Compound  Space group  Method  Calculated band gap [eV]
WSc$_6$O$_{12}$  R$\bar{3}$, no. 148  HSE06  4.79